First-principles data

PET-OMat-S (machine-learned potential) predicts that orthorhombic CoNi4PdPt2Si4 (Amm2, No. 38) has an incompressibility of 201 GPa.